HSE06 run on Co2MnNiB2 in Fmm2, +2.25% shear deformation between [001] and [100] finished: density of states within about 0.2 eV of the Fermi level = 0.141 states/eV per atom, spin polarisation near the Fermi level = 62.89 %, largest spin moment on one atom = 3.630 μB, energy relative to the unstrained cell = 1.984 meV/atom, shear stress = 3.068 GPa
WC run on Sc6Al2CN in Fm-3m, -1.2% uniaxial strain along [111] finished: density of states within about 0.2 eV of the Fermi level = 0.334 states/eV per atom